* yttrium orthoaluminate (YAlO₃) (R-3c): MACE-MPA-0 (machine-learned potential) energy relative to the Pm-3m phase -93.19 meV per atom
* STO (SrTiO₃) (Amm2): MACE-MPA-0 (machine-learned potential) energy relative to the Pm-3m phase -1.67 meV per atom
* RbAgF₃ (Pm-3m), initially I4/mcm: r2SCAN meta-GGA energy relative to the Pm-3m phase -1.38 meV per atom, νH 0.363, isotropic aggregate VP 4.373 km/s, polycrystalline transverse sound velocity 2.029 km/s, θD from the mean sound velocity 267.5 K
* ReO3 (P6322): MACE-MPA-0 (machine-learned potential) energy relative to the Pm-3m phase 118.5 meV per atom
* Si (Cmcm): LAK (remark: doubtful: it includes the strain energy of another functional's geometry) energy relative to the Pm-3m phase -4.76 meV per atom
* SZO (SrZrO₃) (P4mm): SevenNet-l3i5+D3(BJ) (machine-learned potential) energy relative to the Pm-3m phase -4.93 meV per atom
* rhombohedral BTO: DFT (PBE) energy relative to the Pm-3m phase -14.32 meV per atom
* ilmenite-type sodium niobium oxide: DFT (PBEsol) energy relative to the Pm-3m phase -19.97 meV per atom
* bcc bismuth: SevenNet-l3i5 (machine-learned potential) energy relative to the Pm-3m phase 85.27 meV per atom
* SrSnO3 (Imma): r2SCAN meta-GGA energy relative to the Pm-3m phase -30.96 meV per atom
* PbHfO3 (P4mm): HSE06 hybrid DFT (remark: doubtful: it includes the strain energy of another functional's geometry) energy relative to the Pm-3m phase -34.98 meV per atom
* lanthanum chromium oxide (LaCrO₃) (R-3c): SevenNet-0 (machine-learned potential) (remark: not the ground state) energy relative to the Pm-3m phase -69.90 meV per atom
* cubic PTO (Pm-3m), Pmmm initial structure: r2SCAN meta-GGA (remark: doubtful: it includes the strain energy of another functional's geometry) energy relative to the Pm-3m phase -0.01 meV per atom
* cubic BZO, input structure: Amm2 (No. 38): SevenNet-0 (machine-learned potential) energy relative to the Pm-3m phase 0.00 meV per atom
* PbZrO3 (Amm2): DFT (PBE) energy relative to the Pm-3m phase -42.29 meV per atom
* cubic perovskite BaGeO3 (Pm-3m), started as C2/m: DFT-LDA (remark: doubtful: it includes the strain energy of another functional's geometry) energy relative to the Pm-3m phase -0.01 meV per atom